double perovskite Br$_6$Cs$_2$InSb, under biaxial strain of -1% in the (111) plane
functional: DFT (r2SCAN)
V/N: 39.5 Å3/atom